r²SCAN run on TiMo2N4 in C2/m finished: magnetic moment = 0.0 μB/atom